{"compound": "InGaAsP", "space_group": "P4̄m2", "system": "ε = +1.5% along [001], all other strain components zero", "method": "PET-OMat-S (machine-learned potential)", "lowest optical phonon frequency at Γ (imaginary shown as negative) [cm^-1]": 51.73}
{"compound": "Hf₄PtAg", "space_group": "P4/mmm", "method": "HISS", "C33 [GPa]": 165.3, "C44 [GPa]": 81.89, "Poisson's ratio (Voigt–Reuss–Hill average)": 0.292, "longitudinal wave velocity of the polycrystalline aggregate [km/s]": 4.008, "transverse acoustic velocity vT in polycrystalline form [km/s]": 2.174, "Debye temperature ΘD from the average sound velocity [K]": 265.5}
{"compound": "Y4CuZn2Al", "space_group": "R-3m", "method": "DFT-r2SCAN", "heat of formation [eV/atom]": -0.37}
{"compound": "Mg₂In₂S₃Te₂", "space_group": "P3̄m1", "method": "PBEsol+D3", "me* [m_e]": 0.31}
{"compound": "layered LiMoO₂", "space_group": "R3̄m", "method": "DFT-HSE06", "average volume per atom [Å^3/atom]": 8.8}
{"compound": "BS (boron monosulfide)", "space_group": "Fmm2", "method": "DD-RSH-CAM", "computed min. direct gap [eV]": 4.737}
{"compound": "Cd₅ZnTe₃SSe₂", "space_group": "Cm", "method": "Stillinger-Weber (force field)", "average volume per atom [Å^3/atom]": 29.3}
{"compound": "CdPt₅As", "space_group": "P4/mmm", "system": "in the CdPt₅P lattice", "method": "r2SCAN+D3(BJ)-ATM", "electronic DOS in a window of about ±0.2 eV centered on the Fermi energy [states/eV per atom]": 0.399}
{"compound": "ZrNbTa₂Ge₂", "space_group": "P4mm", "method": "DFT-HSE06", "average volume per atom [Å^3/atom]": 17.8}
{"compound": "ZnY₃C", "space_group": "Pm3̄m", "method": "DFT-PBEsol", "computed VBM–CBM gap [eV]": 0.00}
{"compound": "ZrTi₂CuGa₂", "space_group": "I4/mmm", "method": "DFT-r2SCAN", "average volume per atom [Å^3/atom]": 16.0}
{"compound": "Ti₄CuAg", "space_group": "P4/mmm", "method": "DFT (LDA)", "computed VBM–CBM gap [eV]": 0.00}